Simulation summary

formula & symmetry & case & method & remark & result \\
\hline
tetragonal Zn$_{2}$Cd$_{3}$Te$_{5}$ & I$\bar{4}$m2 & - & DFT-PBEsol & - & effective mass of electrons 0.07 m_e \\
rhombohedral PtU (11$\bar{2}$0) surface & R$\bar{3}$m & 4.3 Å film & DFT-HSE06 & doubtful: it includes the strain energy of another functional's geometry & E$_{surf}$ 1.2 J/m2 \\